Simulation summary

compound; system; functional; result
the gas-phase oxidative addition Ru(PhEt) + Si2H6 → Ru(PhEt)(SiH3)2; PhEt: ethylbenzene; ωB97X-V; Hirshfeld charge q_Ru in reactant 1 0.20 e
oxidative addition reaction RuCl2(CO)2 + Si2H6 → Ru(SiH3)2Cl2(CO)2 in the gas phase; -; ωB97X-D3(BJ); "Hirshfeld charge q_Ru in reactant 1 0.47 e; Si-Si bond length (reacting bond, second reactant) 2.33 Å; Mayer bond order of the reactive silicon–silicon bond in reactant 2 0.95; second reactant's Hirshfeld charge on the reaction-site silicon atom 0.2 e"
the gas-phase oxidative addition Ru(CO)3 + H2O → RuH(OH)(CO)3; -; ωB97X-D3(BJ); "Hirshfeld charge q_Ru in reactant 1 0.20 e; R_O–H (reacting bond in reactant 2) 0.96 Å; Mayer bond order of the reacting O-H bond in the second reactant 1.00; O Hirshfeld charge (reactant 2) -0.33 e"
gas-phase oxidative addition Ru(CH3)Cp(CO) + NH3 → RuH(CH3)(NH2)Cp(CO); -; ωB97X-D3(BJ); "Hirshfeld charge q_Ru in reactant 1 0.32 e; R_N–H (reacting bond in reactant 2) 1.01 Å; Mayer bond order of the reacting N-H bond in the second reactant 1.00; N Hirshfeld charge (reactant 2) -0.33 e"
gas-phase reaction RuO4 + SiH(OSiH3)3 → RuH(O)3(OSi(OSiH3)3); "second reactant: a molecular model of a hydride; surface modeled: silica"; ωB97X-D3(BJ); "Hirshfeld charge q_Ru in reactant 1 1.07 e; R_Si–H (reacting bond in reactant 2) 1.47 Å; Mayer bond order of the reacting Si-H bond in the second reactant 0.97; second reactant's Hirshfeld charge on the reaction-site silicon atom 0.56 e"
gas-phase reaction RuO4 + SiCl(OSiH3)3 → RuO3(OSi(OSiH3)3)Cl; "second reactant: a molecular model of a chloride; surface modeled: silica"; ωB97X-D3(BJ); "Hirshfeld charge q_Ru in reactant 1 1.07 e; R_Si–Cl (reacting bond in reactant 2) 2.06 Å; Mayer bond order of the reacting Si-Cl bond in the second reactant 1.12; second reactant's Hirshfeld charge on the reaction-site silicon atom 0.57 e"
the gas-phase oxidative addition Ru(dmbd)(CO)2 + SiH4 → RuH(SiH3)(dmbd)(CO)2; dmbd: 2,3-dimethylbutadiene; ωB97X-D3(BJ); "Hirshfeld charge q_Ru in reactant 1 0.30 e; R_Si–H (reacting bond in reactant 2) 1.48 Å; Mayer bond order of the reacting Si-H bond in the second reactant 0.96; Si Hirshfeld charge (reactant 2) 0.29 e"
the gas-phase oxidative addition Ru(tmm)(CO)2 + CH3OH → RuH(CH3O)(tmm)(CO)2; tmm: trimethylenemethane; ωB97X-D3(BJ); "Hirshfeld charge q_Ru in reactant 1 0.34 e; R_O–H (reacting bond in reactant 2) 0.96 Å; Mayer bond order of the reacting O-H bond in the second reactant 0.98; O Hirshfeld charge (reactant 2) -0.26 e"